Within DFT-LDA, a (100)-oriented surface of tetragonal VO (#129) (film thickness 4.2 Å) (remark: doubtful: it includes the strain energy of another functional's geometry) is found to have an E_surf of 1.67 J m⁻².
Within GGA-PBEsol, a (11-20)-oriented surface of rhombohedral NaF3 (#166) (film thickness 7.4 Å) is found to have an E_surf of 0.23 J m⁻².
Within GGA-PBEsol, a (100)-oriented surface of orthorhombic La2Cu2O5 (#55) (film thickness 8.1 Å) is found to have an E_surf of 1.56 J m⁻².
Within GGA-PBEsol, a (010)-oriented surface of orthorhombic Ir2Si (#62) (film thickness 8.0 Å) is found to have an E_surf of 2.57 J m⁻².
A (001)-oriented surface of monoclinic Mo2Rh2Pt5 (#12) (film thickness 15.6 Å) was studied in PET-MAD-S 1.6 (machine-learned potential), where its E_surf equals 2.92 J m⁻².
The (001) surface of Pt4In (Imma) (13.9 Å film) was studied in r²SCAN, where its E_surf equals 1.72 J m⁻².
Within GGA-PBEsol, a (10-10)-oriented surface of hexagonal Hf2Mn3Ge (#194) (film thickness 4.3 Å) is found to have an E_surf of 2.68 J m⁻².
A (110)-oriented surface of tetragonal NbAu4 (#87) (film thickness 9.0 Å) was studied in MACE-MPA-0 (machine-learned potential), where its E_surf equals 1.02 J m⁻².
The (010) surface of MoCS (Cmc21) (5.0 Å film) was studied in DFT-LDA (remark: doubtful: it includes the strain energy of another functional's geometry), where its E_surf equals 0.13 J m⁻².
A (10-10)-oriented surface of trigonal Ba6Pt2Au (#162) (film thickness 6.8 Å) was studied in GGA-PBEsol, where its E_surf equals 0.56 J m⁻².
The (110) surface of CrIrGa2 (Fm-3m) (4.3 Å film) was studied in DFT-LDA (remark: doubtful: it includes the strain energy of another functional's geometry), where its E_surf equals 1.88 J m⁻².
Within r2SCAN+D3(BJ)-ATM, the (100) surface of K2RuCl4Br2 (I4/mmm) (10.4 Å film) is found to have an E_surf of 0.16 J m⁻².
A (010)-oriented surface of orthorhombic TiCo6Al5 (#65) (film thickness 6.0 Å) was studied in HSE (remark: doubtful: it includes the strain energy of another functional's geometry), where its E_surf equals 2.32 J m⁻².
Within r2SCAN+rVV10, a (010)-oriented surface of orthorhombic CoNi5 (#65) (film thickness 10.4 Å) is found to have an E_surf of 2.85 J m⁻².
A (100)-oriented surface of tetragonal FrNa2SbS4 (#121) (film thickness 7.3 Å) was studied in PET-MAD-S 1.6 (machine-learned potential), where its E_surf equals 0.26 J m⁻².
A (110)-oriented surface of tetragonal MoRuAl (#107) (film thickness 8.3 Å) was studied in r²SCAN, where its E_surf equals 2.55 J m⁻².